| Formula | Space group | Theory | Result | measured |
|---|---|---|---|---|
| AgCuS | Cmcm | r²SCAN+rVV10 | density 6.09 g/cm³; energy above competing phases 46 meV/atom; cohesive energy 3.61 eV/atom | density = 6.26 g/cm³ (stromeyerite, calculated from X-ray cell) |
| Hf₂Mg₂O₁₂Zr₃ | P1 | DFT-PBE | net magnetic moment 0.00 μB/atom | - |
| B₄C₄GdY | I422 | DFT (r2SCAN) | net magnetic moment 0.71 μB/atom | - |
| K₂NiSe₂ | Immm | DFT (r2SCAN) | electronic permittivity by r2SCAN 5.73 | - |